Calculated properties

crystal; symmetry; system; method; result
Hg3Se2Te; P31m; -; DFT (PBEsol); V/N 31 Å³ per atom
CuSiAsS; R3m; -; PBE0; computed band gap E_g 1.7 eV
V2CoIrSi2; P-4m2; ε_[110] = -2%, uniaxial; hybrid DFT (HSE06); V/N 14 Å³ per atom
CS2; R-3c; P = 1 GPa; r²SCAN+D3(BJ); computed direct gap E_g,dir 2.962 eV
CoTiN2; P3m1; -; DFT (PBEsol); "elastic stiffness coefficient c13 174.8 GPa; elastic stiffness coefficient c33 443.9 GPa; elastic stiffness coefficient c44 73.42 GPa; Poisson's ratio ν_H in the Hill approximation 0.332; longitudinal wave speed c_L in a polycrystal 8.225 km/s; isotropic aggregate V_S 4.123 km/s"
NaSr3Ta2O9; P-3m1; -; DFT (r2SCAN); "calculated density 6.417 g/cm^3; average nearest-neighbor distance 2.144 Å; a-axis length 5.750 Å; lattice parameter c 7.156 Å; avg. NN distance at the Sr site (12 neighbors) 2.894 Å"
LiCaBN2; I-4m2; -; AM05+U; computed direct gap E_g,dir 2.904 eV
YCo; Cmcm; -3% [100] uniaxial strain, lateral dimensions fixed; PET-OMAD-S (machine-learned potential); "strain energy 5.224 meV atom⁻¹; longitudinal stress in uniaxial tension (+) or compression (−) -2.716 GPa"
LuCo3CuC; P6/mmm; -; AM05; density of electronic states g(E) within roughly 0.4 eV on either side of the Fermi level 1.044 states/eV per atom
BaSiP2O8; C2/m; -0.8% biaxial strain in the (001) plane; MACE-MPA-0 (machine-learned potential); V/N 13 Å³ per atom
CsUO3Br; P21/m; +3% uniaxial strain along [010], other dimensions held; DFT (r2SCAN); "lowest zone-center optical phonon frequency (negative if imaginary) 25.70 1/cm; mean electronic dielectric constant ε_∞ 3.360; long-wavelength refractive index n_∞ averaged over polarisation directions 1.833"
Hf2Ta3N4; P-3m1; -; TPSS; density of electronic states g(E) within roughly 0.2 eV on either side of the Fermi level 0.308 states/eV per atom